DFT results

Q: What does LDA give for rhombohedral SnSiC2(11-20) (space group R3m, no. 160) (8.3 Å film) (remark: doubtful: it includes the strain energy of another functional's geometry)?
A: The surface energy is 2.21 J/m2.

Q: What does GFN1-xTB (tight binding) give for neutral Ge on the Si site (Ge_{Si}) (next to 2 C) in monoclinic Ge3Si2C (space group Cm, no. 8) (36-atom cell)?
A: The DOS within ~0.4 eV of E_F is 0.088 states/eV per atom.